amorphous SiO2 with 2.1 OSiMe3 and 2.1 OH per nm², C atom (in C4H8O; bonded to 3 H and C) of reacted butanal (turned into C5H11O (with CH3 from the slab, on Si)), coverage 0.69 per nm²; r2SCAN ΔSCF on r2SCAN+rVV10 geometries (remark: its lab check passed, but had no case like this; one small patch, and a learned potential made the glass; the surface is metastable, as it has a lower form; other products may be lower); binding energy E$_{b}$ of the carbon 1s level with respect to the vacuum level of the surface without adsorbates (calibrated to one measured line) 289.50 eV
bare β-Si3N4(0001), C atom (in C5MoO5; bonded to O and Mo; one of 3 alike) of reacted Mo(CO)6 (split into C5MoO5 (on N and Si) and CO (on N and Si)), coverage 0.67 per nm²; PBEsol ΔSCF on r2SCAN+rVV10 geometries (remark: its lab check passed, but had no case like this; the surface is metastable, as it has a lower form; other products may be lower); binding energy E$_{b}$ of the carbon 1s level with respect to the vacuum level of the surface without adsorbates (calibrated to one measured line) 292.02 eV
monoclinic HfO$_{2}$($\bar{1}$11) fluorinated to 18.3 F atoms/nm², C atom (bonded to H, 2 C and Mg; C-C 1.39 to 1.49 Å, C-Mg 2.28 Å) of intact adsorbed MgCp2, coverage = 0.76/nm2; r2SCAN ΔSCF on r2SCAN+rVV10 geometries (remark: its lab check passed, but had no case like this; the surface is metastable, as it has a lower form; partly dissociated, with a bond stretched by over 18%; a bond of the surface opens); binding energy E$_{b}$ of the carbon 1s level with respect to the vacuum level of the surface without adsorbates (calibrated to one measured line) 291.01 eV